DFT results

r²SCAN+rVV10 gives face-centered cubic Ag (111)/HfO2 (011) [Pbca] a shortest distance across of 2.29 Å and an interface dipole of 0.46 eV.